{"formula": "Sc6Zn5Al", "sg": "Cmmm", "xc": "PET-MAD-S 1.6 (machine-learned potential)", "mean atomic volume [A^3/atom]": 18.7}